Simulation summary

MoAu3 [Pmmn, #59] by WC => electronic density of states near the Fermi level (within about 0.2 eV) 0.990 states/eV per atom, degree of spin polarisation around E_F 52.42 %, maximum local spin moment 0.723 Bohr magnetons
Ta3MoW2C3 [P3m1, #156] by PBEsol => minimum optical phonon frequency ω_min at the Γ point (imaginary modes negative) 60.58 cm^-1
AgCd2InSe4 [I-42m, #121] by r²SCAN => minimum optical phonon frequency ω_min at the Γ point (imaginary modes negative) 30.74 cm^-1
Zn2Pt3 [R-3m, #166] by PBEsol => electronic density of states near the Fermi level (within about 0.2 eV) 0.753 states/eV per atom
infinite-layer SrCuO2 by HSE06 => atomic volume 13.2 Å³/atom
Y3Ag4Al2 [C2/m, #12] by optPBE-vdW => atomic volume 22.1 Å³/atom
LiMnIrO6 [P-31m, #162] by r²SCAN => net magnetization 0.22 Bohr magnetons per atom
PtCu5Al4 [P3m1, #156], -3.6% biaxial strain parallel to (0001) by HSE06 => calculated E_g 0.00 eV
Sb4SeS2 [R-3m, #166] by rVV10 => polycrystalline shear modulus in the Voigt-Reuss-Hill approximation 21.30 GPa, VRH Young's modulus 54.37 GPa, elastic stiffness coefficient c11 85.03 GPa, elastic stiffness coefficient c12 31.15 GPa, elastic stiffness coefficient c13 27.96 GPa, elastic stiffness coefficient c33 42.82 GPa
Cr2NbWN4 [P3m1], -0.8% biaxial strain in the (0001) plane by PBEsol => atomic volume 10.8 Å³/atom
ScIr2Hf [Fm-3m, #225] by HSE06 => calculated E_g 0.00 eV
C4H6N4O3Se2 [P-1, #2], external pressure of 3 GPa by HSE06+D3 => atomic volume 10.0 Å³/atom